{"compound": "amorphous SiO2 with 4.1 OH per nm²", "system": "band of the antisymmetric Si-C stretch of CH3 bonded to Si (mixed with the skeletal bend at Si bonded to two C, Cl and O; one mode per cell) at the reacting site after the step O-H* + SiMe3Cl → O-SiMe2Cl* + CH4, 1.5 nm² cell", "method": "rev-vdW-DF2", "remark": "one small patch, and a learned potential made the glass; the product may have lower forms", "mean length of the bonds involved in the stretch [Å]": 1.853}